Simulation summary

| formula | space group | method | result |
|---|---|---|---|
| Rb2AgBiF6 (rubidium silver bismuth fluoride) | #14 | r²SCAN | electron band mass 0.85 mₑ |
| Au3S3Sb | #161 | r²SCAN | shortest Au–S distance 2.32 Å; shortest Sb–S distance 2.53 Å |